2H-CdS (P6₃mc) doped with In at 6.25% of the Cd sites (1.2×10²¹ In per cm³), periodic supercell, dopant charge state q = 0, undoped r2SCAN+rVV10 cell parameters, site point group 3m by r2SCAN (remark: not checked against measurements) → mean nearest-neighbor distance of In 2.542 Å, shortest nearest-neighbor distance of In 2.540 Å, longest nearest-neighbor distance of In 2.546 Å, displacement of In from the lattice site 0.02 Å, mean nearest-neighbor distance of the replaced atom in the undoped host 2.534 Å